First-principles data

compound & space group & system & method & remark & result \\
\hline
Cd₃ZnS₂Se₂(010) & Amm2, orthorhombic & film thickness 10.5 Å & r²SCAN & doubtful: it includes the strain energy of another functional's geometry & surface energy 0.41 J/m2 \\
fergusonite yttrium niobate & C2/c, monoclinic & Ba_Nb, site fraction 1/4 & r²SCAN & doubtful: it includes the strain energy of another functional's geometry & substitution energy 8.56 eV \\
RbAgO₂ & C2/c, monoclinic & - & HISS & - & calculated smallest direct gap 4.026 eV \\
Sb₂AsS₂ & C2/m, monoclinic & Mn_Sb (3-fold site), site fraction 1/12 & LDA & - & net spin moment of the cell 4 μB; largest spin moment on one atom 3.975 μB \\
RbLiSe(100) & P4/nmm, tetragonal & film thickness 16.0 Å & LDA & - & electron affinity 2.19 eV \\
Zr₆C₃O₂(110) & C2/m, monoclinic & film thickness 14.1 Å & HSE & - & density of states within about 0.2 eV of the Fermi level 0.320 states/eV per atom \\
Hg2AsCl2 & C2/m & neutral Cl vacancy (site 2 of 3), 40-atom cell & r²SCAN & - & largest shift of a host atom 2.442 Å \\
Zr3GaN & Cmcm & (110) surface, 6.4 Å film & r²SCAN & - & mean distance to the nearest neighbour 2.280 Å; distance between the film's outermost nuclei 5.242 Å; shortest distance between two atoms 2.059 Å \\
BaLaAsSe & R3m, rhombohedral & - & HSE & - & bulk modulus 51 GPa \\
RuPtZnAl(110) & F4̄3m, cubic & film thickness 17.0 Å & rev-vdW-DF2 & doubtful & density of states within about 0.2 eV of the Fermi level 0.507 states/eV per atom \\
HfN & P63/mmc & O substituting for N, 1 in 16 & rev-vdW-DF2 & - & density of states within about 0.4 eV of the Fermi level 0.198 states/eV per atom \\
Sc₃As₂S(101̄0) & P3̄m1, trigonal & film thickness 16.3 Å & r²SCAN & - & surface energy 1.93 J/m2 \\